Computed values

With PBE, we obtain for the (010) surface plane of ordered Hf0.5Ti0.5Si2 [Amm2, orthorhombic] (slab thickness = 7.2 Å) a density of states within about 0.2 eV of the Fermi energy of 0.701 states/eV per atom.
Calculations on LaCu2Si2 [I4/mmm, tetragonal] with PBE yield a density of states within about 0.2 eV of the Fermi energy of 0.283 states/eV per atom.
Calculations on the (0001) surface of D024 HfPd3 [P63/mmc] (11.6 Å film) with PBE (remark: doubtful) yield a density of states within about 0.2 eV of the Fermi energy of 0.222 states/eV per atom.
With PBEsol, we obtain for the (11-20) surface of CoNiGeSi3 [R3m] (7.7 Å film) a density of states within about 0.2 eV of the Fermi energy of 0.440 states/eV per atom.
Calculations on the (110) surface plane of TiMoGe2Si2 [F222, orthorhombic] (slab thickness = 8.4 Å) with r²SCAN yield a density of states within about 0.2 eV of the Fermi energy of 0.513 states/eV per atom.
With BLYP, we obtain for the (100) surface plane of LaFe2AsN [Cmcm, orthorhombic] (slab thickness = 5.8 Å) (remark: doubtful) a density of states within about 0.2 eV of the Fermi energy of 0.978 states/eV per atom.
Calculations on the (111) surface plane of face-centered cubic Pd (slab thickness = 9.1 Å) with optB88-vdW yield a density of states within about 0.2 eV of the Fermi energy of 2.301 states/eV per atom.
Calculations on the (001) surface plane of Ni3Al4 [C2/m, monoclinic] (slab thickness = 9.1 Å) with PBE yield a density of states within about 0.2 eV of the Fermi energy of 0.566 states/eV per atom.